DFT results

Task: estimate the r2SCAN+rVV10 shifted to the HSE06 gap result for C15H16N2O3S in No. 2.
Answer: refractive index at 589 nm (at 29° from a) 1.70, refractive index at 589 nm (at 24° from b) 1.83 and refractive index at 589 nm (at 34° from c) 1.92

Task: estimate the r2SCAN+rVV10 shifted to the HSE06 gap result for Cs2CuAuI6 in No. 139.
Answer: refractive index at 589 nm (across c) 1.50 and refractive index at 589 nm (along c) 2.43

Q: What does r2SCAN shifted to the HSE06 gap give for barium zincate in No. 33?
A: The refractive index at 589 nm (along a) is 2.01, the refractive index at 589 nm (along b) is 1.94 and the refractive index at 589 nm (along c) is 1.93.

Task: estimate the r2SCAN shifted to the HSE06 gap result for MgGaRhO4 in No. 91.
Answer: refractive index at 589 nm (across c) 2.17 and refractive index at 589 nm (along c) 2.18

Task: estimate the r2SCAN shifted to the HSE06 gap result for RbHg2O2 in No. 2.
Answer: refractive index at 589 nm (at 50° from c) 2.18, refractive index at 589 nm (at 34° from a) 2.19 and refractive index at 589 nm (at 34° from b) 2.54

Q: What does r2SCAN+rVV10 shifted to the HSE06 gap give for C9H10N4S2 in P-1?
A: The refractive index at 589 nm (at 34° from a) is 1.77, the refractive index at 589 nm (at 55° from b) is 1.87 and the refractive index at 589 nm (at 35° from b) is 1.97.

Task: estimate the r2SCAN shifted to the HSE06 gap result for Na2SbB3O8 in No. 14.
Answer: refractive index at 589 nm (at 4° from c) 1.61, refractive index at 589 nm (along b) 1.64 and refractive index at 589 nm (nearly perpendicular to the bc plane) 1.67

Q: What does r2SCAN shifted to the HSE06 gap give for RbFeHfS3 in No. 2?
A: The refractive index at 589 nm (at 32° from c) is 2.36, the refractive index at 589 nm (at 56° from b) is 2.93 and the refractive index at 589 nm (at 3° from a) is 3.29.